Calculated properties

formula; case; method; remark; ΔZPE‡ at 25 °C [kJ mol⁻¹]; finite-temperature enthalpy correction to the Gibbs free energy barrier (without ZPVE) at 25 °C [kJ mol⁻¹]; entropic barrier −TΔS‡ at 25 °C [kJ mol⁻¹]
cleavage of the Si-N bond in Si(NH2)F2-N(SiH3)2 (a Si3N4 model cluster) by aqueous F⁻; associative attack at 1 molar etchant, with 3 more water molecules included explicitly; ωB97M-V/SMD//B3LYP-D4; "this method missed its lab check; probably overstates the barrier, as another protonated group would leave first; ωB97M-V's Si-N barriers are far below those from measured etch rates"; -12.4; -2.8; 6.4